Simulation summary

- CoZrHfSi2 (C2/m, monoclinic), neutral carbon interstitial, pure-element reservoirs, 30-atom supercell: MACE-MPA-0 (machine-learned potential) formation energy 1.11 eV
- ScIn7N8 (C2/m), neutral Sc-on-In antisite (site 3 of 4), 32-atom cell, from the pure elements: HSE06 (remark: doubtful: it includes the strain energy of another functional's geometry) formation energy -4.45 eV
- ZrTi3N2 (Amm2), neutral N vacancy (next to 5 Ti and 1 Zr), 24-atom cell, from the pure elements: LDA (remark: doubtful: it includes the strain energy of another functional's geometry) formation energy 5.27 eV
- RuV2Ti (F-43m, cubic), neutral vanadium antisite on the ruthenium site, pure-element reservoirs, 32-atom supercell: rev-vdW-DF2 (remark: doubtful: it includes the strain energy of another functional's geometry) formation energy 1.14 eV